First-principles data

| formula | space group | system | theory | remark | result |
|---|---|---|---|---|---|
| FeB-type hafnium monosilicide | - | - | HSE06 | not checked against measurements | (ρ₀λ)_a, constant mean free path 34.0 ×10⁻¹⁶ Ω m²; ρλ along the b axis at constant λ 30.4 ×10⁻¹⁶ Ω m²; (ρ₀λ)_c, constant mean free path 35.3 ×10⁻¹⁶ Ω m²; direction-averaged ρ₀λ product (constant mean free path approximation) 33.1 ×10⁻¹⁶ Ω m² |
| S_Sn in free-standing puckered monolayer SnS | - | - | HSE06 | one charge is never the lowest in HSE06 (negative U); such values missed their lab check | double donor level (+1/+2) above E_v 0.34 eV; double donor level (+1/+2) below E_c 1.89 eV; (+2/+1) transition level referenced to vacuum -4.87 eV |
| Mg2Rh | I4/mmm | - | r2SCAN + Boltzmann transport | this method missed its lab check | ρ_ph along the a axis at 673 K 16.4 uOhm cm; c-axis phonon-limited resistivity at 673 K 11.5 uOhm cm; direction-averaged phonon-limited resistivity at 673 K 14.3 uOhm cm |
| amorphous In2O3 | - | In atom (bonded to 5 O; 3.78 Å from the defect) at an O vacancy holding one H (charge +1; as H on metal; the missing O was bonded to 3 In; nearest metals In at 2.0 Å, In at 2.2 Å, In at 2.5 Å, In at 3.2 Å and In at 3.7 Å) | HSE06 on r2SCAN geometries | such values missed their lab check, which had only other elements; a learned potential made the glass | ¹¹⁵In quadrupolar coupling constant C_Q -323 MHz |
| isolated neutral I–Bi atom pair | - | zero of energy at infinitely separated atoms, lowest electronic state obtained | scalar-relativistic Hartree-Fock | not checked against measurements; lacks spin-orbit coupling, which matters here | energy relative to the separated atoms at R = 2 Å 7.902 eV; energy relative to the separated atoms at R = 2.2 Å 2.724 eV; energy relative to the separated atoms at R = 2.4 Å 0.284 eV; energy relative to the separated atoms at R = 2.6 Å -0.721 eV |
| gaseous B(OEt)2⁺ | - | singlet, cation of: diethoxoboron | ωB97X-D3(BJ) | - | Hirshfeld charge q(B) 0.53 e; Hirshfeld charge on each ethoxo ligand 0.23 e |
| net deposition reaction Co(CO)4 (g) + 2⁄3 Si3H8 (g) -> CoSi2 (s) + 4 CO (g) + 8⁄3 H2 (g) | - | - | ωB97M-V with measured sublimation enthalpies and rev-vdW-DF2's formation energy of the solid | this method missed its lab check | ΔH_298K for the reaction -1.90 eV |
| amorphous oxide with a metal composition of In:Ga:Zn = 5:1:3 | - | O atom (bonded to 1 In and 3 Zn; 3.49 Å from the defect) at an O vacancy holding one H (charge +1; as H on metal; the missing O was bonded to 3 In and 1 Zn; nearest metals In at 2.0 Å, In at 2.4 Å, In at 2.5 Å, Zn at 2.9 Å and In at 3.4 Å) | HSE06 on r2SCAN geometries | such values missed their lab check; a learned potential made the glass; the structure isn't a minimum in HSE06 | nuclear quadrupole coupling constant C_Q of ¹⁷O 3.28 MHz |
| CuAu-I ordered InGaAs2 | P-4m2 | O on As's site, In and Ga in alternate (001) planes (the real alloy is mostly random), charge +1, atom: As with 2 Ga at 2.41 to 2.49 Å and 2 In at 2.64 to 2.66 Å, 4.6 Å from the defect | PBEsol ΔSCF on r2SCAN geometries | such values missed their lab check; one k-point can split like atoms by about 0.3 eV | As 3d core-level binding energy shift from the defect-free crystal 0.33 eV |
| gas-phase ion-pair formation e⁻ + AsN → As⁻ + N⁺ + e⁻ | - | parent molecule: arsenic mononitride | CCSD(T)//ωB97X-D3(BJ) | not checked against measurements | thermodynamic energy threshold E_thr at 0 K 18.54 eV |
| amorphous InGaZnO4 quenched at 3 K/ps | - | 24 Zn atoms, quenched, defect-free, sample ID 3 | r2SCAN with semicore states | such values missed their lab check; a learned potential made the glass | average absolute nuclear quadrupole coupling constant C_Q of ⁶⁷Zn across all sites 25.0 MHz; magnitude of the ⁶⁷Zn quadrupole coupling constant C_Q averaged over the 18 atoms with 4 O nearest neighbors 25.9 MHz; magnitude of the ⁶⁷Zn quadrupole coupling constant C_Q averaged over the 6 atoms with 5 O nearest neighbors 22.1 MHz |
| SiH2Br2 adsorbate on a Si/Ti-terminated (131) slab of C54-type TiSi2 (bulk axes a < b < c) | - | - | r2SCAN+rVV10//rev-vdW-DF2 | the same calculation in rev-vdW-DF2 missed its lab check; an adsorbate has partly split; some starts fell apart, so it may be short-lived | adsorption energy (negative values indicate binding) -1.96 eV; formation energy (gas-phase references: HBr, SiH4, H2) -3.55 eV |